compound & space group & system & measured & method & remark & result \\
\hline
orthorhombic PdCaBa$_4$Si$_8$B$_4$O$_{28}$ & Fmm2 & - & - & PBE0 & - & cell volume per atom 13.3 Å³ per atom \\
monoclinic Cu$_4$Al$_4$TeO$_{32}$S$_7$ & Cm & - & - & r2SCANh & - & theoretical band gap in the presence of spin-orbit coupling 2.03 eV; ρ 3.32 g/cm^3; formation energy ΔE$_{cp}$ relative to the most competing phases 91 meV/atom \\
tetragonal Ga$_{24}$IrNb$_7$ & P4/mmm & - & - & r2SCAN meta-GGA & - & theoretical electronic band gap 0.00 eV \\
triclinic Lu$_8$Y$_7$TiO$_{32}$ & P1 & - & - & r2SCAN meta-GGA & - & ΔE$_f$ -3.17 eV atom⁻¹ \\
monoclinic Rh$_{15}$Ni$_8$CuO$_{32}$ & Cm & - & - & r2SCAN+U & the magnetic order is undecided & magnetic moment 0.04 μB per atom \\
Zr2Co2Ga & Immm & - & - & r2SCAN meta-GGA & - & highest magnetic moment on any atom 1.03 μ_B; magnetization 0.23 T; abs((N_↑ − N_↓)/(N_↑ + N_↓)) at E$_F$ 24 %; energy advantage of parallel spin alignment over the best alternative arrangement 18 meV per magnetic atom \\
tetragonal InZn$_2$CuSe$_4$ & I$\bar{4}$2m & - & - & a search for surface states (r2SCAN+rVV10) & may differ on a face or cut of like energy & theoretical surface electronic gap from a semilocal exchange-correlation functional 0.64 eV \\
monoclinic MgSb$_4$Se$_7$ & C2/m & start: r²SCAN & - & GW (G₀W₀@r2SCAN) & - & theoretical electronic band gap 0.78 eV \\
rhombohedral Ga$_3$Ru$_4$Zr & R$\bar{3}$m & - & - & r2SCAN meta-GGA & - & mean energy for a set of vacant lattice sites 0.96 eV \\
Zn2Sn2SbAs3 & C2 & - & - & r2SCAN+rVV10 & - & ΔE$_f$ -0.19 eV atom⁻¹ \\
LiAgMgI4 & I-4 & - & - & r2SCAN meta-GGA & - & bulk modulus 13 GPa \\
Ba4Cu & Cmce & - & - & vdW-DF3-opt2 & - & ΔE$_f$ 0.00 eV atom⁻¹ \\
tetragonal AlGdCaO$_4$ & I4mm & - & AlGdCaO4 (I4/mmm): band gap 4.5 eV (single crystal) & HSE06 hybrid DFT & - & theoretical minimum direct band gap 4.98 eV \\
tetragonal SnCa$_3$Se$_4$ & P4/mmm & - & - & r2SCAN+rVV10 & - & bulk modulus 54 GPa \\
X2-Lu2SiO5 & C2/c & (20-1) surface & - & r2SCAN meta-GGA & - & surface energy γ 1.19 J m⁻² \\
monoclinic AlFeO$_4$(20$\bar{1}$) surface & P2$_1$/c & - & - & r2SCAN meta-GGA & perhaps lowered by a distortion & surface energy γ 1.83 J m⁻² \\
LaPdBi & F-43m & (100) surface & - & r2SCAN+rVV10 & - & IP 3.61 eV \\
tetragonal ZnTb$_5$S$_4$ & I4/m & - & - & r2SCAN meta-GGA & - & ΔE$_f$ -1.93 eV atom⁻¹ \\
tetragonal ZrSc$_4$N$_4$ & I4/m & - & - & r2SCAN meta-GGA & - & Wulff shape elongation 1; equilibrium morphology flatness 1.07; area fraction of the dominant facet family in the Wulff shape 64 %; weighted surface energy of the Wulff shape 1.464 J m⁻²; E$_f$ of a 5 nm nanoparticle -1.721 eV atom⁻¹; degree of sphericity of the equilibrium crystal habit 0.82 \\
hexagonal AlNiNd & P$\bar{6}$2m & - & - & r2SCAN meta-GGA & - & ΔE$_f$ -0.51 eV atom⁻¹ \\
tetragonal SnAg$_3$Te$_4$ & I$\bar{4}$2m & - & - & r2SCAN+rVV10 & - & ρ 6.16 g/cm^3; formation energy ΔE$_{cp}$ relative to the most competing phases 45 meV/atom; cohesion energy 2.96 eV atom⁻¹; electronic density of states at the Fermi level N(E$_F$) 0.52 per eV per atom \\
tetragonal In$_3$Sr$_7$O$_2$ & I4/mmm & - & - & r2SCAN meta-GGA & - & ρ 4.40 g/cm^3; formation energy ΔE$_{cp}$ relative to the most competing phases 82 meV/atom; cohesion energy 3.35 eV atom⁻¹; electronic density of states at the Fermi level N(E$_F$) 0.57 per eV per atom \\
tetragonal Nb$_4$SrO$_6$ & P4/mmm & B interstitial ($\mathrm{B_{i}}$) & - & r2SCAN meta-GGA & - & binding energy of a single interstitial B atom -0.06 eV; volume change on inserting one B atom 8.7 Å³; B-induced change in net cell magnetic moment (one atom added) 0.00 μ_B \\
cubic OsCaRa$_2$O$_6$ & Fm$\bar{3}$m & - & - & r2SCAN meta-GGA & - & bulk modulus 120 GPa \\
hexagonal Ga$_2$Ni$_3$Zr & P6$_3$/mmc & - & - & r2SCAN meta-GGA & the magnetic order is undecided & highest magnetic moment on any atom 0.25 μ_B; magnetization 0.00 T; abs((N_↑ − N_↓)/(N_↑ + N_↓)) at E$_F$ 0.00 %; energy advantage of parallel spin alignment over the best alternative arrangement -2 meV per magnetic atom \\
orthorhombic Ag$_2$Tl$_2$GeTe$_4$(010) surface & Fmm2 & - & - & r2SCAN meta-GGA & - & IP 4.58 eV \\
monoclinic Ti$_8$C$_3$N$_2$(20$\bar{1}$) surface & C2/m & - & - & r2SCAN meta-GGA & - & r2SCAN E$_{ads}$(H$_2$O, molecular) -0.95 eV \\
Ca4Ir6O19 & I23 & - & - & r2SCAN meta-GGA & - & Wulff shape elongation 1; equilibrium morphology flatness 1; weighted surface energy of the Wulff shape 1.058 J m⁻²; E$_f$ of a 5 nm nanoparticle -1.415 eV atom⁻¹; degree of sphericity of the equilibrium crystal habit 0.94 \\
tetragonal Cu$_3$Sr$_6$N$_5$ & P4$_2$mc & F interstitial ($\mathrm{F_{i}}$) & - & r2SCAN meta-GGA & - & volume change on inserting one F atom 5.8 Å³; F-induced change in net cell magnetic moment (one atom added) 0.91 μ_B \\
tetragonal Be$_2$Lu$_2$SiO$_7$ & P$\bar{4}$2$_1$m & - & - & r2SCAN+rVV10 & - & ρ 6.97 g/cm^3; formation energy ΔE$_{cp}$ relative to the most competing phases -9 meV/atom; cohesion energy 6.94 eV atom⁻¹ \\
Ba6Pt3Bi & P21/m & - & - & r2SCAN+rVV10 & - & ρ 7.07 g/cm^3; formation energy ΔE$_{cp}$ relative to the most competing phases 41 meV/atom; cohesion energy 4.25 eV atom⁻¹; electronic density of states at the Fermi level N(E$_F$) 0.48 per eV per atom \\
orthorhombic SnNiDy & Pnma & - & - & r2SCAN meta-GGA & - & ΔE$_f$ -0.71 eV atom⁻¹ \\